MACE-MPA-0 (machine-learned potential) run on BiLi₂NbO₆ [R3] finished: atomic volume = 12.4 Å³/atom
PBE run on Sc2Al2Sn [P4/mbm] finished: density of states within about 0.2 eV of the Fermi energy = 0.461 states/eV per atom
SevenNet-0 (machine-learned potential) run on CoMnTe₄Zr₁₂ [P-62m], (0001) biaxial strain, ε = +3% finished: strain energy = 15.62 meV/atom, mean in-plane stress σ_∥ (positive = tensile) = 3.797 GPa
MACE-MPA-0 (machine-learned potential) run on HfSe₆Zr₂ [Immm] (remark: without LO-TO splitting) finished: top zone-centre optical mode = 192 1/cm
PBEsol run on Ga₄N₃P [P-43m] (remark: doubtful) finished: Vickers hardness H_V from an empirical formula = 11.63 GPa, longitudinal sound velocity v_l (polycrystalline) = 6.743 km s⁻¹, transverse elastic wave velocity in the polycrystal = 3.749 km s⁻¹, θ_D from elastic constants = 524.2 K
SevenNet-0 (machine-learned potential) run on Co₃Fe₃S₈ [R-3m] finished: softest optical mode frequency at q = 0 (negative if unstable) = -123.5 1/cm
PBE run on SSe₃Ti₂, ultrathin sheet finished: work function φ = 5.41 eV
PET-MAD-S 1.6 (machine-learned potential) run on CdZn3S3Se [Pm], +0.5% biaxial strain in the (001) plane finished: atomic volume = 21.9 Å³/atom
GFN1-xTB (tight binding) run on hcp Pd, shear strain of +4.5% between the [1-100] and [0001] directions (remark: without LO-TO splitting) finished: top zone-centre optical mode = 183 1/cm
RPBE run on ZrMoS4, sheet, +1% biaxial strain in its plane finished: work function φ = 6.06 eV
r²SCAN run on Cd₃Se₂Te [P3m1] finished: unit-cell parameter a = 4.438 Å, length of lattice vector c = 10.87 Å, density ρ = 5.579 g/cm3, nearest-neighbor distance averaged over all atoms = 2.683 Å, smallest first-neighbour distance of cadmium = 2.649 Å, longest Cd bond length in the first coordination shell = 2.833 Å
PBE run on GeSe, ultrathin sheet, strained +3% along both in-plane axes finished: softest optical mode frequency at q = 0 (negative if unstable) = 67.41 1/cm
rSCAN run on MoO₆W [Cmm2], ε_[001] = -1.5%, uniaxial finished: calculated VBM–CBM gap = 1.56 eV
PBE+D3(BJ) run on GaSbSe₂Te [Cm], (100) biaxial strain, ε = +2% finished: unit-cell parameter a = 18.23 Å, lattice parameter b = 4.022 Å, length of lattice vector c = 7.043 Å, density ρ = 6.176 g/cm3, nearest-neighbor distance averaged over all atoms = 2.720 Å, smallest first-neighbour distance of antimony = 2.760 Å
PBE run on B₂Fe₂Ir [Pnnm] finished: atomic volume = 9.6 Å³/atom
PBEsol run on ScAlO3 [R3c] (remark: without LO-TO splitting) finished: top zone-centre optical mode = 700 1/cm
PBEsol run on tetrataenite (FeNi), (001) biaxial strain, ε = -2% finished: strain perpendicular to the (001) plane = 1.970 %
PET-MAD-S 1.6 (machine-learned potential) run on Ge₂NbSi₂Ti₃ [Pmmm] finished: atomic volume = 15.4 Å³/atom
SevenNet-l3i5 (machine-learned potential) run on Cr₃Te₃Tl [P6₃/m] finished: atomic volume = 24.0 Å³/atom
PET-OMat-S (machine-learned potential) run on Co₃IrSi₄ [R3] finished: enthalpy of formation = -0.59 eV/atom
PBE run on CuPt-ordered GaInSb₂ [R3m], under 1.5 GPa finished: unit-cell parameter a = 4.482 Å, length of lattice vector c = 22.01 Å, density ρ = 5.570 g/cm3, nearest-neighbor distance averaged over all atoms = 2.705 Å, smallest first-neighbour distance of gallium = 2.659 Å, longest Ga bond length in the first coordination shell = 2.715 Å
HSE06 run on I₂Mn, ultrathin sheet, keeping the CrI₂ lattice finished: calculated VBM–CBM gap = 3.08 eV
AM05 run on GeSb₂SeTe₃ [Imm2], under 3 GPa finished: atomic volume = 28.8 Å³/atom
rev-vdW-DF2 run on GeO₄Sn [Pnc2], (001) biaxial strain, ε = -3% (remark: doubtful) finished: hole effective mass m_h* harmonically averaged over directions = 0.766 m₀